DFT results

r2SCAN+U gives orthorhombic Nb2Ni4O9 in Pbcn a stabilisation energy of spiral magnetic order with respect to the lowest-energy collinear order of 0.0 meV per magnetic atom, a portion of the energy cost of twisting the magnetic order offset by frustrated couplings of 5 %, an angular deviation δθ from collinearity for the nearest twisted spin pair in the magnetic spiral of 0.00 degrees and a turn angle per unit length of the magnetic spiral of 0 ° per nm.

r2SCAN+U gives ilmenite cobalt(II) titanate a stabilisation energy of spiral magnetic order with respect to the lowest-energy collinear order of 0.0 meV per magnetic atom, a turn angle per unit length of the magnetic spiral of 0 ° per nm, an angular deviation δθ from collinearity for the nearest twisted spin pair in the magnetic spiral of 0.00 degrees and a portion of the energy cost of twisting the magnetic order offset by frustrated couplings of 0.00 %.

r²SCAN gives CoFeSi2 in P21 a stabilisation energy of spiral magnetic order with respect to the lowest-energy collinear order of 0.0 meV per magnetic atom, an angular deviation δθ from collinearity for the nearest twisted spin pair in the magnetic spiral of 0.00 degrees and a turn angle per unit length of the magnetic spiral of 0 ° per nm.

r2SCAN+U gives LaCu7O12 in Im-3 a stabilisation energy of spiral magnetic order with respect to the lowest-energy collinear order of 0.0 meV per magnetic atom, a portion of the energy cost of twisting the magnetic order offset by frustrated couplings of 15 %, an angular deviation δθ from collinearity for the nearest twisted spin pair in the magnetic spiral of 0.00 degrees and a turn angle per unit length of the magnetic spiral of 0 ° per nm.

r²SCAN gives GdTa3O9 in P21/m a stabilisation energy of spiral magnetic order with respect to the lowest-energy collinear order of 0.0 meV per magnetic atom, an angular deviation δθ from collinearity for the nearest twisted spin pair in the magnetic spiral of 0.00 degrees and a turn angle per unit length of the magnetic spiral of 0 ° per nm.

r²SCAN predicts that Ba11Ir3O22 in C2221 has a stabilisation energy of spiral magnetic order with respect to the lowest-energy collinear order of 2.1 meV per magnetic atom, a turn angle per unit length of the magnetic spiral of 394 ° per nm and a modulation period of the spiral spin structure of 9 angstrom.

r²SCAN predicts that Fe5Ga2Si in I4/mmm has a stabilisation energy of spiral magnetic order with respect to the lowest-energy collinear order of 0.0 meV per magnetic atom, a portion of the energy cost of twisting the magnetic order offset by frustrated couplings of 10 %, an angular deviation δθ from collinearity for the nearest twisted spin pair in the magnetic spiral of 0.00 degrees and a turn angle per unit length of the magnetic spiral of 0 ° per nm.

r²SCAN gives Fe5SiB2 in I4/mcm a stabilisation energy of spiral magnetic order with respect to the lowest-energy collinear order of 0.0 meV per magnetic atom, an angular deviation δθ from collinearity for the nearest twisted spin pair in the magnetic spiral of 0.00 degrees and a turn angle per unit length of the magnetic spiral of 0 ° per nm.

r2SCAN+U+rVV10 gives Sc2FeCuO5 in P-6m2 a stabilisation energy of spiral magnetic order with respect to the lowest-energy collinear order of 16.6 meV per magnetic atom, a turn angle per unit length of the magnetic spiral of 751 ° per nm, a modulation period of the spiral spin structure of 5 angstrom and an angular deviation δθ from collinearity for the nearest twisted spin pair in the magnetic spiral of 60 degrees.

r2SCAN+U gives orthorhombic perovskite VCaO3 a stabilisation energy of spiral magnetic order with respect to the lowest-energy collinear order of 0.0 meV per magnetic atom, a portion of the energy cost of twisting the magnetic order offset by frustrated couplings of 15 %, an angular deviation δθ from collinearity for the nearest twisted spin pair in the magnetic spiral of 0.00 degrees and a turn angle per unit length of the magnetic spiral of 0 ° per nm.

r²SCAN gives Al2FeMn in I4/mmm a stabilisation energy of spiral magnetic order with respect to the lowest-energy collinear order of 0.0 meV per magnetic atom, a turn angle per unit length of the magnetic spiral of 0 ° per nm and an angular deviation δθ from collinearity for the nearest twisted spin pair in the magnetic spiral of 0.00 degrees.

r2SCAN+U gives V4MgO10 in P-1 a stabilisation energy of spiral magnetic order with respect to the lowest-energy collinear order of 0.0 meV per magnetic atom, an angular deviation δθ from collinearity for the nearest twisted spin pair in the magnetic spiral of 0.00 degrees and a turn angle per unit length of the magnetic spiral of 0 ° per nm.

r2SCAN+U predicts that HfCoO3 in Pnma has a stabilisation energy of spiral magnetic order with respect to the lowest-energy collinear order of 1.5 meV per magnetic atom, a turn angle per unit length of the magnetic spiral of 420 ° per nm, a modulation period of the spiral spin structure of 9 angstrom and an angular deviation δθ from collinearity for the nearest twisted spin pair in the magnetic spiral of 70 degrees.

r²SCAN predicts that NiCoGe in P63/mmc has a stabilisation energy of spiral magnetic order with respect to the lowest-energy collinear order of 0.0 meV per magnetic atom, a turn angle per unit length of the magnetic spiral of 0 ° per nm and an angular deviation δθ from collinearity for the nearest twisted spin pair in the magnetic spiral of 0.00 degrees.

r²SCAN gives Fe6WO12 in R-3 a stabilisation energy of spiral magnetic order with respect to the lowest-energy collinear order of 4.9 meV per magnetic atom, a turn angle per unit length of the magnetic spiral of 306 ° per nm, a modulation period of the spiral spin structure of 12 angstrom and an angular deviation δθ from collinearity for the nearest twisted spin pair in the magnetic spiral of 79 degrees.

r²SCAN predicts that Al4Co3Mn in P4/mmm has a stabilisation energy of spiral magnetic order with respect to the lowest-energy collinear order of 0.0 meV per magnetic atom, a turn angle per unit length of the magnetic spiral of 0 ° per nm, an angular deviation δθ from collinearity for the nearest twisted spin pair in the magnetic spiral of 0.00 degrees and a portion of the energy cost of twisting the magnetic order offset by frustrated couplings of 15 %.

r²SCAN predicts that Co3Mn4Ge in P-6m2 has a stabilisation energy of spiral magnetic order with respect to the lowest-energy collinear order of 0.0 meV per magnetic atom, a turn angle per unit length of the magnetic spiral of 0 ° per nm, an angular deviation δθ from collinearity for the nearest twisted spin pair in the magnetic spiral of 0.00 degrees and a portion of the energy cost of twisting the magnetic order offset by frustrated couplings of 40 %.

r2SCAN+U gives Ca2CuO3 in Immm a stabilisation energy of spiral magnetic order with respect to the lowest-energy collinear order of 0.0 meV per magnetic atom, a portion of the energy cost of twisting the magnetic order offset by frustrated couplings of 25 %, an angular deviation δθ from collinearity for the nearest twisted spin pair in the magnetic spiral of 0.00 degrees and a turn angle per unit length of the magnetic spiral of 0 ° per nm.

r²SCAN predicts that PdFe15 in Pm-3m has a stabilisation energy of spiral magnetic order with respect to the lowest-energy collinear order of 0.0 meV per magnetic atom, a portion of the energy cost of twisting the magnetic order offset by frustrated couplings of 35 %, an angular deviation δθ from collinearity for the nearest twisted spin pair in the magnetic spiral of 0.00 degrees and a turn angle per unit length of the magnetic spiral of 0 ° per nm.

r2SCAN+U+rVV10 gives MoRuScMgBa4O12 in Pmmn a stabilisation energy of spiral magnetic order with respect to the lowest-energy collinear order of 2.3 meV per magnetic atom, a turn angle per unit length of the magnetic spiral of 180 ° per nm, a modulation period of the spiral spin structure of 20 angstrom and an angular deviation δθ from collinearity for the nearest twisted spin pair in the magnetic spiral of 77 degrees.

r2SCAN+U gives perovskite-type VCdO3 a stabilisation energy of spiral magnetic order with respect to the lowest-energy collinear order of 0.0 meV per magnetic atom, a turn angle per unit length of the magnetic spiral of 0 ° per nm, an angular deviation δθ from collinearity for the nearest twisted spin pair in the magnetic spiral of 0.00 degrees and a portion of the energy cost of twisting the magnetic order offset by frustrated couplings of 20 %.

r2SCAN+U+rVV10 predicts that Mn6MgLi7Se7Br7 in P3 has a stabilisation energy of spiral magnetic order with respect to the lowest-energy collinear order of 2.1 meV per magnetic atom, a turn angle per unit length of the magnetic spiral of 341 ° per nm, a modulation period of the spiral spin structure of 11 angstrom and an angular deviation δθ from collinearity for the nearest twisted spin pair in the magnetic spiral of 89 degrees.

r2SCAN+U predicts that In6FeCu5O13 in P-6m2 has a stabilisation energy of spiral magnetic order with respect to the lowest-energy collinear order of 12.8 meV per magnetic atom, a turn angle per unit length of the magnetic spiral of 725 ° per nm, a modulation period of the spiral spin structure of 5 angstrom and an angular deviation δθ from collinearity for the nearest twisted spin pair in the magnetic spiral of 60 degrees.

r2SCAN+U gives Mn7SiO16 in Immm a stabilisation energy of spiral magnetic order with respect to the lowest-energy collinear order of 1.7 meV per magnetic atom, a turn angle per unit length of the magnetic spiral of 230 ° per nm and a modulation period of the spiral spin structure of 16 angstrom.